{"formula": "c-indium sesquioxide", "case": "Mg–W complex (Mg_In–W_In), charge state +2, on the In site with 6 O neighbors at 2.18 Å and the In site with 6 O neighbors at 2.13–2.23 Å", "xc": "r2SCAN meta-GGA", "remark": "such values missed their lab check, which had only other elements", "ΔE_B(In 3d) w.r.t. perfect bulk (initial-state approx., 1 atom, 2.9 Å from defect center) [eV]": 0.79, "ΔE_B(In 3d) w.r.t. perfect bulk (initial-state approx., 1 atom, 3.2 Å from defect center) [eV]": 0.83, "ΔE_B(In 3d) w.r.t. perfect bulk (initial-state approx., 1 atom, 4.0 Å from defect center) [eV]": 0.90, "ΔE_B(In 3d) w.r.t. perfect bulk (initial-state approx., 1 atom, 4.3 Å from defect center) [eV]": 0.35, "ΔE_B(In 3d) w.r.t. perfect bulk (initial-state approx., 1 atom, 4.4 Å from defect center) [eV]": 0.35, "ΔE_B(In 3d) w.r.t. perfect bulk (initial-state approx., 1 atom, 4.9 Å from defect center) [eV]": 0.27}